With TPSS, we obtain for Ti3CN2 (space group C2/m) (C2/m order) (remark: doubtful: it includes the strain energy of another functional's geometry) an energy relative to the C2/c order of 1.379 meV/atom.
With SevenNet-l3i5 (machine-learned potential), we obtain for Li2TiO3 (space group #12) (C2/m configuration, 50% heteroatomic pairs) an energy relative to the C2/c order of 0.005 meV/atom.
With PBE, we obtain for Li2HfO3 (space group #12) (remark: doubtful: it includes the strain energy of another functional's geometry) an energy relative to the C2/c order of 25.74 meV/atom.